Computed values

crystal; symmetry; functional; result
ScPd6Si4; P-6m2; r2SCAN; "interband ε2 (0.5 eV) 45; interband ε2 (0.75 eV) 41; interband ε2 (1 eV) 36; interband ε2 (1.25 eV) 24; interband ε2 (1.5 eV) 18; interband ε2 (2 eV) 16"
Sc5S6; C2/m; r2SCAN; "interband ε2 (3 eV) 2.0; interband ε2 (5 eV) 7.4"